First-principles data

compound & space group & system & method & remark & cleaving energy [J/m²] \\
\hline
orthorhombic PbZrPBr & Pmn2$_1$, no. 31 & two-dimensional (2D) nanosheet, 1 layer & PBE+D3(BJ) & - & 0.43 \\
orthorhombic MoWO$_6$ & Pmc2$_1$, no. 26 & two-dimensional (2D) nanosheet, 2 layers & rev-vdW-DF2 & - & 0.32 \\
monoclinic MoWS$_3$Se & Cm, no. 8 & two-dimensional (2D) nanosheet, 1 layer & PBE+D3(BJ) & - & 0.55 \\
portlandite (CaH$_2$O$_2$) & - & two-dimensional (2D) nanosheet, 2 layers & PET-OMat-S+D3(BJ) (machine-learned potential) & - & 0.60 \\
rhombohedral ScCl$_3$ & R$\bar{3}$, no. 148 & two-dimensional (2D) nanosheet, 4 layers & PET-OMat-S+D3(BJ) (machine-learned potential) & - & 0.19 \\
rhombohedral LaI$_3$ & R$\bar{3}$, no. 148 & two-dimensional (2D) nanosheet, 1 layer & PBE+D3(BJ) & - & 0.19 \\
SnCuO2 & P4mm & sheet, 3 layers & PBE+D3(BJ) & doubtful & 0.50 \\
trigonal H$_2$NiO$_2$ & P$\bar{3}$m1, no. 164 & two-dimensional (2D) nanosheet, 3 layers & rev-vdW-DF2 & - & 0.55 \\
monoclinic Sn$_2$TiS$_4$Se$_2$ & C2/m, no. 12 & two-dimensional (2D) nanosheet, 2 layers & PBE+D3(BJ) & - & 0.39 \\
TiSn2S6 & C2/m & sheet, 2 layers & PBE+D3(BJ) & - & 0.37 \\
monoclinic MoWS$_2$Se$_2$ & Cm, no. 8 & two-dimensional (2D) nanosheet, 5 layers & PBE+D3(BJ) & - & 0.59 \\
hexagonal NbSSe & P6$_3$mc, no. 186 & two-dimensional (2D) nanosheet, 1 layer & PBE+D3(BJ) & - & 0.61 \\
rhombohedral Sb$_2$S$_3$ & R$\bar{3}$m, no. 166 & two-dimensional (2D) nanosheet, 1 layer & PBE+D3 & - & 0.32 \\
monoclinic BiBr$_3$ & C2/m, no. 12 & two-dimensional (2D) nanosheet, 1 layer & r2SCAN+D3(BJ) & - & 0.17 \\
monoclinic BiSc$_2$SbSe$_4$Te$_2$ & Cm, no. 8 & two-dimensional (2D) nanosheet, 1 layer & PBE+D3(BJ) & - & 0.55 \\
hexagonal graphite (C) & - & two-dimensional (2D) nanosheet, 1 layer & rev-vdW-DF2 & - & 0.36 \\
trigonal TiSeTe & P3m1, no. 156 & two-dimensional (2D) nanosheet, 5 layers & rev-vdW-DF2 & - & 0.39 \\
monoclinic SnTiSe$_4$ & P2/m, no. 10 & two-dimensional (2D) nanosheet, 2 layers & PBE+D3(BJ) & - & 0.44 \\
Ga2SeS & R3m & sheet, 2 layers & PBE+D3(BJ) & - & 0.31 \\
rhombohedral Bi2Se3 & R-3m & sheet, 2 layers & PET-OMAD-S+D3(BJ) (machine-learned potential) & - & 0.65 \\
Sb4Se5S & Pmn21 & sheet, 1 layer & PBE+D3(BJ) & - & 0.54 \\
rhombohedral WS$_2$ & - & two-dimensional (2D) nanosheet, 2 layers & PET-OMat-S+D3(BJ) (machine-learned potential) & - & 0.55 \\
trigonal Mg$_2$H$_2$O$_3$ & P$\bar{3}$m1, no. 164 & two-dimensional (2D) nanosheet, 1 layer & SevenNet-0+D3(BJ) (machine-learned potential) & - & 0.42 \\
rhombohedral GeBi$_2$Te$_4$ & R$\bar{3}$m, no. 166 & two-dimensional (2D) nanosheet, 1 layer & rev-vdW-DF2 & - & 0.33 \\
1T-TiSe$_2$ & - & two-dimensional (2D) nanosheet, 2 layers & PBE+D3(BJ) & - & 0.60 \\
ScVTe10 & Amm2 & sheet, 2 layers & PBE+D3(BJ) & doubtful & 0.42 \\
trigonal GaScS$_3$ & P3m1, no. 156 & two-dimensional (2D) nanosheet, 3 layers & PET-OMAD-S+D3(BJ) (machine-learned potential) & - & 0.71 \\
rhombohedral GeCr$_2$SiSe$_6$ & R3, no. 146 & two-dimensional (2D) nanosheet, 2 layers & rVV10 & - & 0.39 \\
rhombohedral TaS$_2$ & R$\bar{3}$m, no. 166 & two-dimensional (2D) nanosheet, 2 layers & optB88-vdW & - & 0.55 \\
tetragonal NiSe & P4/nmm, no. 129 & two-dimensional (2D) nanosheet, 1 layer & DFT-LDA & doubtful & 0.71 \\
trigonal In$_2$TeSe & P3m1, no. 156 & two-dimensional (2D) nanosheet, 2 layers & rev-vdW-DF2 & - & 0.26 \\
trigonal GaInS$_2$ & P$\bar{3}$m1, no. 164 & two-dimensional (2D) nanosheet, 4 layers & PBE+D3(BJ) & - & 0.28 \\